First-principles data

Calculations on ordered Ge1.5Si1.5N4 (P-6) with PBE yield a unit cell dimension a of 7.916 angstrom and a c lattice constant of 3.026 angstrom.